DFT results

Calculations on a metal with a share of the trapped electrons at an O vacancy (charge 0) in low-density a-InGaZnO₄ model with ρ = 4.75 g·cm⁻³ with r2SCAN (remark: such values missed their lab check; a learned potential made the glass; most sites include a lasting rearrangement of the glass) yield a mean absolute ⁶⁷Zn quadrupolar coupling constant C_Q over 7 sites where that atom is Zn of 32.5 MHz, a smallest absolute ⁶⁷Zn NQCC (C_Q) of 7 sites with Zn in that position of 13.4 MHz, an upper end of the range of ⁶⁷Zn C_Q magnitudes across 7 sites occupied by zinc of 46.5 MHz, a SD (1σ) of abs(C_Q) for ⁶⁷Zn over 7 Zn sites of 15.5 MHz, a size of the quadrupole coupling C_Q of ⁶⁷Zn (mean over the 4 sites where it's bonded to 2 O) of 44.9 MHz and a size of the quadrupole coupling C_Q of ⁶⁷Zn (mean over the 3 sites where it's bonded to 3 O) of 16.1 MHz.